Task: estimate the revPBE result for rock salt ClNa (in the unit cell of AgCl).
Answer: theoretical smallest direct gap 5.240 eV
When unstrained ClNa (Fm-3m) is measured, the band gap is 8.8 eV (single crystal, approximate, from Wannier-Mott exciton series limit).

Q: What does HSE06 give for ZrSSe (P3m1) (+1.2% uniaxial strain along [11-20])?
A: The theoretical smallest direct gap is 1.916 eV.